Calculated properties

a-Si3N4 surface bearing 4.3 NH2 groups and 4.3 NH groups per nm², reaction N-H* + Ru(tmm)(CO)3 → N-Ru(CO)3(tmm·H)* (Ru(tmm)(CO)3 = tricarbonyl(trimethylenemethane)ruthenium) at a full inhibitor layer of acetic acid (bound by AcOH + NH2* → C2H3O2* + NH3; 4.3 per nm²), simulation cell cross-section 1.16 nm²; r²SCAN+rVV10 (remark: one patch of a glass that a learned potential made; other bonds change too; the slab has a lower form); Bader charge of the reacting N atom at the transition state -1.80 e; Bader charge of the reacting H atom at the transition state 0.38 e; Bader charge of the reacting Ru atom at the transition state 0.91 e; Bader charge of the reacting C atom at the transition state -0.32 e
bare Mo(110) surface, reaction [C6H5N]H* + MoO2Cl2 → [C6H5N]MoO2Cl* + HCl at a full inhibitor layer of aniline (bound by aniline → C6H6N* + ½ H2; 2.6 per nm²), simulation cell cross-section 1.54 nm²; r²SCAN+rVV10; Bader charge of the reacting N atom at the transition state -1.25 e; Bader charge of the reacting H atom at the transition state 0.38 e; Bader charge of the reacting Mo atom at the transition state 2.44 e; Bader charge of the reacting Cl atom at the transition state -0.50 e
clean TiN (100) facet, reaction butanal → C4H8O* (in which its C bonds to the surface's N), simulation cell cross-section 1.16 nm²; r²SCAN+rVV10; Bader charge of the reacting N atom at the transition state -1.65 e; Bader charge of the reacting C atom at the transition state 0.94 e; Bader charge of the reacting O atom at the transition state -1.25 e; Bader charge of the reacting H atom at the transition state -0.07 e
bare Ru(0001) surface, reaction [C6H17NSi2]H* + Ru(EtCp)2 → [C6H17NSi2]Ru(EtCp)* + EtCpH (Ru(EtCp)2 = bis(ethylcyclopentadienyl)ruthenium) at a full inhibitor layer of hexamethyldisilazane (bound by SiMe3(NHSiMe3) → Si2C6H18N* + ½ H2; 1.9 per nm²), simulation cell cross-section 1.57 nm²; r²SCAN+rVV10; Bader charge of the reacting N atom at the transition state -2.02 e; Bader charge of the reacting H atom at the transition state 0.30 e; Bader charge of the reacting Ru atom at the transition state 0.78 e; Bader charge of the reacting C atom at the transition state -0.15 e
bare W(110) surface, reaction [C7H7N]H* + HfCl4 → [C7H7N]HfCl3* + HCl at a full inhibitor layer of p-toluidine (bound by toluidine → C7H8N* + ½ H2; 2.0 per nm²), simulation cell cross-section 1.48 nm²; r²SCAN+rVV10; Bader charge of the reacting N atom at the transition state -1.29 e; Bader charge of the reacting H atom at the transition state 0.37 e; Bader charge of the reacting Hf atom at the transition state 2.40 e; Bader charge of the reacting Cl atom at the transition state -0.49 e
bare WC(0001), ending in W, reaction [C6H5N]H* + Ru(EtCp)2 → [C6H5N]Ru(EtCp)* + EtCpH (Ru(EtCp)2 = bis(ethylcyclopentadienyl)ruthenium) at a full inhibitor layer of aniline (bound by aniline → C6H6N* + ½ H2; 3.4 per nm²), 0.88 nm² cell; r²SCAN+rVV10; Bader charge of the reacting N atom at the transition state -1.14 e; Bader charge of the reacting H atom at the transition state 0.32 e; Bader charge of the reacting Ru atom at the transition state 0.78 e; Bader charge of the reacting C atom at the transition state -0.16 e
amorphous SiO2 film surface with an areal OH density of 4.1/nm², reaction [C4H12NSi]* + Ru(acac)2(CO)2 → [C4H12NSi]Ru(acac)2(CO)* + CO (Ru(acac)2(CO)2 = bis(acetylacetonato)dicarbonylruthenium) at a full inhibitor layer of bis(dimethylamino)dimethylsilane (bound by SiMe2(NMe2)2 + H* → SiC4H12N* + C2H7N; 2.1 per nm²), simulation cell cross-section 1.45 nm²; r²SCAN+rVV10 (remark: one patch of a glass that a learned potential made; the slab has a lower form); Bader charge of the reacting N atom at the transition state -1.40 e; Bader charge of the reacting Ru atom at the transition state 1.32 e; Bader charge of the reacting C atom at the transition state 1.20 e
amorphous Ta2O5 film surface with an areal OH density of 4.7/nm², reaction [C6H5N]H* + MoO2Cl2 → [C6H5N]MoOCl2(OH)* at a full inhibitor layer of aniline (bound by aniline + OH* → C6H6N* + H2O; 3.9 per nm²), simulation cell cross-section 1.27 nm²; r²SCAN+rVV10 (remark: one patch of a glass that a learned potential made; the slab has a lower form); Bader charge of the reacting N atom at the transition state -1.43 e; Bader charge of the reacting H atom at the transition state 0.56 e; Bader charge of the reacting Mo atom at the transition state 2.26 e; Bader charge of the reacting O atom at the transition state -0.97 e
bare AlN(11-20) surface, reaction SiH4(g) → SiH3* + H* (dissociative adsorption; SiH3 goes to the N atom and H to the Al atom) at two bonded surface atoms (bare Al and bare N), periodic surface cell, 1.07 nm²; r²SCAN+rVV10; Bader charge of the reacting N atom at the transition state -2.46 e; Bader charge of the reacting Al atom at the transition state 2.43 e; Bader charge of the reacting Si atom at the transition state 2.86 e; Bader charge of the reacting H atom at the transition state -0.71 e
amorphous Si2N2O with 1.7 NH2, 3.4 OH and 3.4 NH per nm², reaction N-H* + SiH3Me → N-SiH2Me* + H2 (SiH3Me = methylsilane), 1.18 nm² cell; r²SCAN+rVV10 (remark: one patch of a glass that a learned potential made; the slab has a lower form); Bader charge of the reacting N atom at the transition state -1.74 e; Bader charge of the reacting Si atom at the transition state 2.85 e
bare GaN(11-20) surface, reaction GaCl3(g) → GaCl2* + Cl* (dissociative adsorption; GaCl2 goes to the Ga atom and Cl to the N atom) at two bonded surface atoms (bare Ga and bare N), periodic surface cell, 1.14 nm²; r²SCAN+rVV10 (remark: its electronic state is in doubt); Bader charge of the reacting N atom at the transition state -1.25 e; Bader charge of the reacting Cl atom at the transition state -0.34 e
bare Cu(111) surface, reaction FC6H4NH2 → C6H5FN* + H* (by N-H scission), simulation cell cross-section 0.88 nm²; r²SCAN+rVV10; Bader charge of the reacting N atom at the transition state -1.12 e; Bader charge of the reacting H atom at the transition state -0.03 e
amorphous Al2O3 film surface with an areal OH density of 7.2/nm², reaction [C2H2N3]* + Mo(CO)6 → [C2H2N3]Mo(CO)5* + CO at a full inhibitor layer of 1,2,4-triazole (bound by triazole + OH* → C2H2N3* + H2O; 2.7 per nm²), less one molecule per cell,, simulation cell cross-section 1.11 nm²; r²SCAN+rVV10 (remark: an unconfirmed saddle; one patch of a glass that a learned potential made; the slab has a lower form); Bader charge of the reacting N atom at the transition state -1.23 e; Bader charge of the reacting Mo atom at the transition state 1.47 e; Bader charge of the reacting C atom at the transition state 1.12 e